{"formula": "ordered Ge0.5Si0.5O2 (001) surface", "sg": "#113", "case": "16.8 Å film", "xc": "PBE0@PBE", "computed band-gap energy [eV]": 3.70}
{"formula": "ScO2", "sg": "C2/m", "case": "(010) surface, 8.4 Å film", "xc": "r²SCAN", "computed band-gap energy [eV]": 3.17}
{"formula": "In2Te3", "sg": "R-3c", "case": "(0001) surface, 13.3 Å film", "xc": "LDA", "computed band-gap energy [eV]": 0.00, "expt.": "bulk In2Te3 (sphalerite, high-temperature, F-43m): band gap = 1.0 eV (298 K, approximate)"}
{"formula": "trisilver tetroxide", "case": "(010) slab, about 9 Å thick, with C for the outermost O", "xc": "r²SCAN", "computed band-gap energy [eV]": 0.00}